Calculated properties

| Compound | Symmetry | Case | Method | Remark | log10 of the diffusion coefficient in m²/s at 100 °C | log10 of the diffusion coefficient in m²/s at 400 °C | log10 of the diffusion coefficient in m²/s at 800 °C | Diffusion activation energy Q (from the slope of the Arrhenius plot at 400 °C) [eV] | log₁₀[D₀/(m² s⁻¹)] at 400 °C |
|---|---|---|---|---|---|---|---|---|---|
| nickel | Fm-3m, No. 225 | O hopping between interstitial positions, FM spin configuration | PBEsol + harmonic transition-state theory on rescaled RPBE geometries and vibrations | the same calculation in RPBE missed its lab check on diffusivities | -17.3 | -12.4 | -10.2 | 0.81 | -6.4 |